At the r2SCAN with HSE06's shift level, amorphous Ga<sub>14</sub>As<sub>26</sub>Se<sub>60</sub> (at.%) (remark: a learned potential made the glass; this method failed a lab check: Tauc gap, between like materials) shows a calculated Tauc gap of 1.49 eV.

According to r2SCAN with HSE06's shift, amorphous Ge28As27S31Te14 (remark: a learned potential made the glass; this method failed a lab check: Tauc gap, between like materials) has a calculated Tauc gap of 1.09 eV.

According to r2SCAN with HSE06's shift, amorphous Si<sub>42</sub>Sb<sub>5</sub>Te<sub>45</sub>S<sub>8</sub> (at.%) (remark: a learned potential made the glass; this method failed a lab check: Tauc gap, between like materials) has a calculated Tauc gap of 1.21 eV.

According to r2SCAN with HSE06's shift, amorphous (HfO<sub>2</sub>)<sub>0.795</sub>(Y<sub>2</sub>O<sub>3</sub>)<sub>0.205</sub> (remark: a learned potential made the glass) has a calculated Tauc gap of 5.49 eV and a refractive index at 633 nm of 2.046.

According to r2SCAN with HSE06's shift, amorphous Al47Hf20Zr19Si14 oxide (remark: a learned potential made the glass) has a calculated Tauc gap of 5.52 eV and a refractive index at 633 nm of 1.867.

According to r2SCAN with HSE06's shift, amorphous Si76Y17Al7 oxynitride with 62% N (remark: a learned potential made the glass) has a calculated Tauc gap of 4.69 eV and a refractive index at 633 nm of 1.954.

At the r2SCAN with HSE06's shift level, amorphous Ge<sub>19</sub>Sb<sub>36</sub>Te<sub>45</sub> (at.%) (remark: a learned potential made the glass; this method failed a lab check: Tauc gap, between like materials) shows a calculated Tauc gap of 0.428 eV.

At the r2SCAN with HSE06's shift level, amorphous (ZrO<sub>2</sub>)<sub>0.958</sub>(La<sub>2</sub>O<sub>3</sub>)<sub>0.042</sub> (remark: a learned potential made the glass) shows a calculated Tauc gap of 5.06 eV and a refractive index at 633 nm of 2.165.

According to r2SCAN with HSE06's shift, amorphous (Ta<sub>2</sub>O<sub>5</sub>)<sub>0.46</sub>(Bi<sub>2</sub>O<sub>3</sub>)<sub>0.31</sub>(GeO<sub>2</sub>)<sub>0.23</sub> (remark: a learned potential made the glass) has a calculated Tauc gap of 4.22 eV and a refractive index at 633 nm of 2.160.

At the r2SCAN with HSE06's shift level, amorphous (La<sub>2</sub>O<sub>3</sub>)<sub>0.258</sub>(TiO<sub>2</sub>)<sub>0.403</sub>(HfO<sub>2</sub>)<sub>0.34</sub> (remark: a learned potential made the glass) shows a calculated Tauc gap of 4.59 eV and a refractive index at 633 nm of 2.119.

At the r2SCAN with HSE06's shift level, amorphous (SiO<sub>2</sub>)<sub>0.942</sub>(B<sub>2</sub>O<sub>3</sub>)<sub>0.058</sub> (remark: a learned potential made the glass) shows a calculated Tauc gap of 8.13 eV and a refractive index at 633 nm of 1.454.

At the r2SCAN with HSE06's shift level, amorphous Si<sub>0.67</sub>Al<sub>0.33</sub>O<sub>0.976</sub>N<sub>0.573</sub> (remark: a learned potential made the glass) shows a calculated Tauc gap of 5.38 eV and a refractive index at 633 nm of 1.753.

At the r2SCAN with HSE06's shift level, amorphous (Al<sub>2</sub>O<sub>3</sub>)<sub>0.562</sub>(HfO<sub>2</sub>)<sub>0.438</sub> (remark: a learned potential made the glass) shows a calculated Tauc gap of 5.77 eV and a refractive index at 633 nm of 1.823.

According to r2SCAN with HSE06's shift, amorphous Ge<sub>21</sub>Sb<sub>11</sub>Se<sub>68</sub> (at.%) (remark: a learned potential made the glass; this method failed a lab check: Tauc gap, between like materials) has a calculated Tauc gap of 1.68 eV.

At the r2SCAN with HSE06's shift level, amorphous (HfO<sub>2</sub>)<sub>0.675</sub>(Al<sub>2</sub>O<sub>3</sub>)<sub>0.205</sub>(Y<sub>2</sub>O<sub>3</sub>)<sub>0.119</sub> (remark: a learned potential made the glass) shows a calculated Tauc gap of 5.69 eV and a refractive index at 633 nm of 1.966.

According to r2SCAN with HSE06's shift, amorphous Hf17Te83 oxide (remark: a learned potential made the glass) has a calculated Tauc gap of 3.65 eV and a refractive index at 633 nm of 2.154.

At the r2SCAN with HSE06's shift level, amorphous (HfO<sub>2</sub>)<sub>0.533</sub>(TiO<sub>2</sub>)<sub>0.284</sub>(Y<sub>2</sub>O<sub>3</sub>)<sub>0.136</sub>(Al<sub>2</sub>O<sub>3</sub>)<sub>0.047</sub> (remark: a learned potential made the glass) shows a calculated Tauc gap of 4.40 eV and a refractive index at 633 nm of 2.102.

At the r2SCAN with HSE06's shift level, amorphous (SiO<sub>2</sub>)<sub>0.58</sub>(SrO)<sub>0.35</sub>(BaO)<sub>0.07</sub> (remark: a learned potential made the glass) shows a calculated Tauc gap of 5.97 eV and a refractive index at 633 nm of 1.603.

According to r2SCAN with HSE06's shift, amorphous Ge<sub>9</sub>Sb<sub>23</sub>Te<sub>63</sub>Se<sub>5</sub> (at.%) (remark: a learned potential made the glass; this method failed a lab check: Tauc gap, between like materials) has a calculated Tauc gap of 0.528 eV.

At the r2SCAN with HSE06's shift level, amorphous (SiO<sub>2</sub>)<sub>0.844</sub>(Al<sub>2</sub>O<sub>3</sub>)<sub>0.11</sub>(B<sub>2</sub>O<sub>3</sub>)<sub>0.046</sub> (remark: a learned potential made the glass) shows a calculated Tauc gap of 7.22 eV and a refractive index at 633 nm of 1.486.

According to r2SCAN with HSE06's shift, amorphous Si75Al19Ca6 oxynitride with 65% N (remark: a learned potential made the glass) has a calculated Tauc gap of 4.90 eV and a refractive index at 633 nm of 1.899.

According to r2SCAN with HSE06's shift, amorphous (SnO<sub>2</sub>)<sub>0.611</sub>(Al<sub>2</sub>O<sub>3</sub>)<sub>0.222</sub>(In<sub>2</sub>O<sub>3</sub>)<sub>0.167</sub> (remark: a learned potential made the glass) has a calculated Tauc gap of 2.84 eV and a refractive index at 633 nm of 1.958.

At the r2SCAN with HSE06's shift level, amorphous (SiO<sub>2</sub>)<sub>0.771</sub>(Y<sub>2</sub>O<sub>3</sub>)<sub>0.067</sub>(CaO)<sub>0.112</sub>(Na<sub>2</sub>O)<sub>0.05</sub> (remark: a learned potential made the glass) shows a calculated Tauc gap of 6.60 eV and a refractive index at 633 nm of 1.576.

At the r2SCAN with HSE06's shift level, amorphous (SiO<sub>2</sub>)<sub>0.565</sub>(MgO)<sub>0.305</sub>(Y<sub>2</sub>O<sub>3</sub>)<sub>0.13</sub> (remark: a learned potential made the glass) shows a calculated Tauc gap of 6.22 eV and a refractive index at 633 nm of 1.681.

According to r2SCAN with HSE06's shift, amorphous Hf57La23Ti20 oxide (remark: a learned potential made the glass) has a calculated Tauc gap of 4.49 eV and a refractive index at 633 nm of 2.133.

At the r2SCAN with HSE06's shift level, amorphous La54Y36Sr10 oxynitride with 39% N (remark: a learned potential made the glass) shows a calculated Tauc gap of 2.80 eV and a refractive index at 633 nm of 2.359.

At the r2SCAN with HSE06's shift level, amorphous Si<sub>0.76</sub>Mg<sub>0.24</sub>O<sub>0.917</sub>N<sub>0.562</sub> (remark: a learned potential made the glass) shows a calculated Tauc gap of 5.21 eV and a refractive index at 633 nm of 1.737.

According to r2SCAN with HSE06's shift, amorphous (Nb<sub>2</sub>O<sub>5</sub>)<sub>0.53</sub>(Ta<sub>2</sub>O<sub>5</sub>)<sub>0.47</sub> (remark: a learned potential made the glass) has a calculated Tauc gap of 4.17 eV and a refractive index at 633 nm of 2.121.

At the r2SCAN with HSE06's shift level, amorphous (Ta<sub>2</sub>O<sub>5</sub>)<sub>0.57</sub>(Al<sub>2</sub>O<sub>3</sub>)<sub>0.43</sub> (remark: a learned potential made the glass) shows a calculated Tauc gap of 4.97 eV and a refractive index at 633 nm of 1.913.

According to r2SCAN with HSE06's shift, amorphous La57Hf35Al8 oxide (remark: a learned potential made the glass) has a calculated Tauc gap of 5.47 eV and a refractive index at 633 nm of 2.030.

At the r2SCAN with HSE06's shift level, amorphous Hf<sub>0.43</sub>Zr<sub>0.35</sub>Al<sub>0.22</sub>O<sub>1.725</sub>N<sub>0.11</sub> (remark: a learned potential made the glass) shows a calculated Tauc gap of 4.39 eV and a refractive index at 633 nm of 2.096.

At the r2SCAN with HSE06's shift level, amorphous Hf60Lu28Y12 oxide (remark: a learned potential made the glass) shows a calculated Tauc gap of 5.56 eV and a refractive index at 633 nm of 2.048.